Simulation summary

Calculations on Fr2H2Pt in I4/mmm, no. 139 with GGA-PBEsol yield an enthalpy of formation of -0.24 eV atom⁻¹.